Calculated properties

formula  space group  system  functional  remark  result  lab value
Sr2SiTe2Se2  P21/m, no. 11  -  r2SCAN+rVV10  -  ρ 4.84 g/cm³; formation energy ΔEcp relative to the most competing phases -7 meV per atom; cohesive energy Ec 4.15 eV/atom  -
MgSbF5  P21/c, no. 14  -  DD-r2SCANH with spin-orbit coupling  -  DD-r2SCANH minimum direct gap minus fundamental gap 0.00 eV  -
Bi4CdSe7  P-3m1, no. 164  -  r2SCAN+rVV10  -  ρ 7.44 g/cm³; formation energy ΔEcp relative to the most competing phases 4 meV per atom; cohesive energy Ec 3.02 eV/atom  -
Ge5As2Te8  C2  -  r2SCAN+rVV10  -  volume 27.3 Å³/atom  -
Bi8BeIr7O32  P1, no. 1  -  r2SCANh  the magnetic order is undecided  maximum magnetic moment on an individual atom 0.87 Bohr magnetons; spontaneous magnetization 0.02 T  -
MoCo  R-3m, no. 166  -  r2SCAN  -  ρ 9.90 g/cm³; formation energy ΔEcp relative to the most competing phases 97 meV per atom; cohesive energy Ec 5.08 eV/atom; D(EF) 0.89 per eV per atom  -
CdGa4P4S  R3m, no. 160  Br(S)  the study of a defect in HSE06 (with r2SCAN's lattice and size correction)  -  EC − ED (HSE06) 0.20 eV; distance of the deepest charge transition level from the closer band edge, calculated with HSE06 0.20 eV  -
SrGaSiH  P3m1, no. 156  (0001) facet  r2SCAN  may be polar  γ_surf 0.68 J/m^2  -
KVO3  Pbcm  -  r2SCAN+rVV10  -  compression modulus 37 GPa  bulk modulus = 84.7 GPa (single crystal, linear P-V fit, diamond-anvil single-crystal XRD)
La4Au3Ge  Pmm2, no. 25  -  r2SCAN  -  ρ 9.09 g/cm³; formation energy ΔEcp relative to the most competing phases 32 meV per atom; cohesive energy Ec 4.62 eV/atom; D(EF) 0.77 per eV per atom  -
BaWN3  P21/c, no. 14  -  DD-RSH-CAM with spin-orbit coupling  -  offset of the lowest direct gap above the band gap calculated with DD-RSH-CAM 0.04 eV  -
Hg3Cd8CrTe12  P1, no. 1  (10-1) facet  r2SCAN  -  γ_surf 0.23 J/m^2  -
Ga3Se2S2  C2/m  -  r2SCAN+rVV10  -  net spin moment 0.00 μB/atom  -
BiSe2  C2/m, no. 12  -  r2SCAN+rVV10  -  ρ 7.30 g/cm³; formation energy ΔEcp relative to the most competing phases 15 meV per atom; cohesive energy Ec 3.00 eV/atom  -
Ba4MgTa10O30  Imm2, no. 44  -  HSE06  -  net spin moment 0.00 μB/atom  -
Pd2BiPo  P-6m2, no. 187  (11-22) facet, a different cut  r2SCAN+rVV10  -  γ_surf 1.02 J/m^2  -
BaTb2PdO5  P4/mbm, no. 127  -  G₀W₀@r2SCAN  4f levels left out  smallest direct quasiparticle gap from G0W0 on top of r2SCAN 4.24 eV; minimum direct gap minus fundamental gap from G0W0 on top of r2SCAN 0.11 eV  -
BiIn3Te4  I4/mmm, no. 139  N(i)  r2SCAN+rVV10  -  interstitial nitrogen binding energy -1.72 eV; effective volume of one added nitrogen atom 8.8 Å³; Δμ_tot of the cell upon incorporation of a single N atom 0.00 Bohr magnetons  -
SrSn3Se4  Pm  -  r2SCAN  -  r2SCAN high-frequency relative permittivity 12.63  -
LiTiVO4  P43, no. 78  -  r2SCAN+U  -  theoretical minimum direct band gap 1.31 eV  -
Ca3Ga2N4  C2/c, no. 15  -  r2SCAN+rVV10  -  modulus of elasticity in shear 73 GPa; E-modulus 183 GPa  -
palmierite-type Sr3V2O8  -  -  r2SCAN, for its lowest face  -  γs 0.70 J/m^2; ionisation potential (IP) of the facet 6.80 eV  -
CdGa4Sb4S  Cm, no. 8  -  HSE06+D3  -  net spin moment 0.00 μB/atom  -
B2 TiNi  Pm-3m, no. 221  -  r2SCAN  -  net spin moment 0.00 μB/atom  -